At the HSE06 (relaxed in HSE06) level, N_O in a-InGaZnO4 (cooling rate 270 K/ps) (in place of an O atom that was bonded to two Ga (1.83, 1.99 Å) and two In (2.21, 2.45 Å)) (remark: a learned potential made the glass; not checked against measurements, and a related check on crystals missed; one site in one model; may include the glass's own relaxation) shows a transition level below conduction band (+1/0) of 1.02 eV, a transition level below conduction band (0/-1) of 1.18 eV, a transition level above valence band (+1/-1) of 1.28 eV, a transition level above valence band (+1/0) of 1.36 eV and a transition level above valence band (0/-1) of 1.20 eV.